Computed values

SOGGA run on BaAl2Ge2 (barium aluminum germanide) [I4/mmm], Si substituting for Ge, site fraction 1/10 finished: near-Fermi-level density of states (DOS, window half-width ≈ 0.4 eV) = 0.252 states/eV per atom
PBEsol run on MgTi2C (magnesium titanium carbide) [R3m], (11-20) surface plane, 9.2 Å slab finished: surface energy γ = 2.19 J/m2
PBEsol run on intermetallic SrLa2Ag [P4mm], neutral missing Sr atom, 32 atoms per supercell, pure elements as reference finished: E_f = 1.23 eV
r2SCAN run on Y3Sb2S [P-3m1], (10-10) surface plane, 3.6 Å slab finished: surface energy γ = 1.33 J/m2